Computed values

[r2SCAN+rVV10] restructured clean m-ZrO₂(001) after substituting 2 Cl for each of 2.8 O atoms per nm², 1.07 nm^2 surface supercell (remark: a rebuilt layer, which a real surface needn't reach): mean Bader charge (added Cl bonded to 2 Zr) = -0.69 e, mean Cl-Zr bond length (added Cl bonded to 2 Zr) = 2.611 Å
[HSE06] Si dangling bond (backed by three C) with N in place of the Si near the interface of SiO2 on the polar faces of 4H-SiC (model 2), interface 1 (SiO₂ on the silicon face, (0001), of 4H-SiC), 0.8 Å into the 4H-SiC (remark: one site in one model): net spin moment (charge state +1) = 1 μB, length of the N atom's shortest bond, to C (charge state +1) = 1.516 Å, intrinsic atomic orbital (IAO) charge of the N atom (charge state +1) = 0.03 e, largest Hirshfeld spin of one atom, on N (charge state +1) = 0.46 μB
[r2SCAN] amorphous indium-zinc oxide (1:1 In:Zn), In atom (bonded to 6 O; 2.95 Å from the defect) at interstitial H (charge +1; as a hydroxyl; nearest metals Zn at 2.5 Å, Zn at 2.5 Å, In at 2.7 Å, In at 3.0 Å and In at 3.0 Å) (remark: not checked against measurements; a learned potential made the glass; without the cell's charged background, about 0.2 eV higher per unit of positive charge; with the core hole its sign may differ): initial-state In 1s binding-energy shift (relative to its element's mean in the defect-free film) = 0.15 eV, initial-state In 1s binding-energy shift (relative to the same atom without the defect) = -0.05 eV
[HSE06 on r2SCAN geometries] TiBaO₃ (space group P4mm), tetragonal perovskite structure, tensile loading in the [101] direction, all other stress components relaxed (remark: in r2SCAN the structure is unstable, or nearly so, even before it's strained; on a coarse k-mesh that may miss the band edges): band gap (at r2SCAN's highest stress) = 4.69 eV
[rev-vdW-DF2 with spin-orbit coupling] HfSSe/GaSe (top/bottom) heterobilayer, AbbA BcA, HfSSe layer sequence S-Hf-Se from below, registry given bottom first, anions in caps, strained to a shared lattice constant a (remark: not checked against measurements): valence band maximum relative to the vacuum above (at Γ) = -5.914 eV, share of the valence band maximum on layer 1 from the bottom = 2 %, share of the valence band maximum on layer 2 from the bottom = 98 %, conduction band minimum relative to the vacuum above (at M) = -5.192 eV, share of the conduction band minimum on layer 1 from the bottom = 1 %, share of the conduction band minimum on layer 2 from the bottom = 99 %
[rev-vdW-DF2] SnSSe/SnSe₂ heterobilayer (top/bottom) in AbC/BaC stacking, upper layer S-Sn-Se bottom to top, registry given bottom first, anions in caps, strained to a shared lattice constant a (remark: not checked against measurements): valence band maximum relative to the vacuum above = -5.913 eV, conduction band minimum relative to the vacuum above = -5.430 eV
[r2SCAN+rVV10] bare molybdenum (110) substrate, band of the symmetric stretch of H bonded to Mo and Si (mixed with the antisymmetric stretch of H bonded to Mo and Si; 2 modes per cell) at the reacting site before the step SiH3* → SiH2* + H* (earlier: SiH4 dissociates at its bond to H), supercell cross-section 1.1 nm² (remark: not checked against measurements): infrared intensity (per cell, field normal to the surface) = 20 km/mol
[r2SCAN molecular dynamics] Si(100)-(2×1), with one F on each dimer atom, one impact of a neutral 50 eV Ar atom, incident along the normal, on a line that passes 1.28 Å from F 1.5 Å above the top and 1.26 Å from Si at the top, slab at 0 K, depths below the host's highest atom, negative above it (remark: one trajectory, not a mean): gain in potential energy (at 27.9 fs) = 10.01 eV, gain in potential energy (at 33.6 fs) = 18.33 eV, gain in potential energy (at 34.9 fs) = 19.65 eV, gain in potential energy (at 70.4 fs) = 21.14 eV, gain in potential energy (at 159 fs) = 32.41 eV, gain in potential energy (at 258 fs) = 25.77 eV